First-principles data

Formula & System & Theory & Remark & Result \\
\hline
elementary step Al(N(CH₃)₂)3* + RuCl₄* → Al(N(CH₃)₂)3Cl* + RuCl₃* over RuAl(100) with Al termination & - & harmonic transition-state theory on RPBE//rev-vdW-DF2 & a bond is so stretched that an adsorbate may be little more than its pieces; the barrier may be too low, as DFT didn't follow the whole path; only an estimate, as no saddle converged & log10 kb (s⁻¹ per site, unit coverages) at 300 °C 7.8 \\
perovskite BaTiO3 & (001) film clamped to the lattice of SrMoO3, space group Cm, pseudocubic axes a ≤ b & PBEsol & not checked against measurements; the cell is polar, so this may be a frozen ferroelectric's response & polarization estimated from nominal ionic charges 22.6 μC/cm² \\